First-principles data

Sn on Si's site next to interstitial F in diamond cubic Si in Fd-3m (charge -1, C3v symmetry, atom: the defect's F, with 1 Si as neighbours) was studied in RPBE at r²SCAN's lattice, where its single-atom (Einstein) wavenumber (stiffest axis, with all other atoms held, 64-site cell, one k-point) equals 296 cm-1.
A silicon-site vacancy paired with fluorine on the carbon site in 4H-carborundum in No. 186 (4H polytype, charge -1, Cs symmetry, atom: the defect's F, with 3 Si as neighbours) was studied in RPBE at r²SCAN's lattice, where its single-atom (Einstein) wavenumber (stiffest axis, with all other atoms held) equals 285 cm-1.
Within r2SCAN, a silicon-site vacancy paired with fluorine on the oxygen site in low quartz (silicon(IV) oxide) (charge -1, C1 symmetry, atom: the defect's O, with 1 O and 1 Si as neighbours) is found to have a single-atom (Einstein) wavenumber (stiffest axis, with all other atoms held) of 750 cm-1, a single-atom (Einstein) wavenumber (middle axis, with all other atoms held) of 573 cm-1 and a single-atom (Einstein) wavenumber (softest axis, with all other atoms held) of 271 cm-1.